When the [BOF(OH)2]²⁻ dianion in the aqueous phase (tetrahedral geometry, singlet state) is calculated with ωB97M-V/SMD//B3LYP-D4 with no outer waters, the net atomic charge of boron from intrinsic atomic orbitals is 0.85 e, the intrinsic atomic orbital (IAO) partial charge of the F ligand is -0.64 e, the mean IAO fragment charge per hydroxido ligand is -0.51 e, the intrinsic atomic orbital (IAO) partial charge of the oxo ligand is -1.19 e and the IAO partial charge of the most positively charged hydrogen atom is 0.374 e. When aqueous [BF4]⁻ (tetrahedral, singlet) is calculated with ωB97M-V/SMD//B3LYP-D4 with no outer waters, the net atomic charge of boron from intrinsic atomic orbitals is 1.15 e and the IAO atomic charge averaged over the F ligands is -0.54 e. When [B(HPO4)(OH)2]⁻ dissolved in water (trigonal planar, singlet, ligand bound by 1 phosphoryl O, protonated at phosphoryl O; ligand, in any protonation state: phosphate) is calculated with ωB97M-V/SMD//B3LYP-D4 with no outer waters, the net atomic charge of boron from intrinsic atomic orbitals is 0.98 e, the IAO fragment charge of the HPO4 ligand is -1.30 e, the mean IAO fragment charge per hydroxido ligand is -0.34 e and the IAO partial charge of the most positively charged hydrogen atom is 0.428 e. We ran ωB97M-V/SMD//B3LYP-D4 with no outer waters on [B(HO2)(OH)3]⁻ dissolved in water (tetrahedral, singlet, ligand bound by 1 O, protonated at O; ligand, in any protonation state: peroxide) and found that its net atomic charge of boron from intrinsic atomic orbitals is 0.90 e, its IAO fragment charge of the HO2 ligand is -0.55 e, its mean IAO fragment charge per hydroxido ligand is -0.45 e and its IAO partial charge of the most positively charged hydrogen atom is 0.405 e.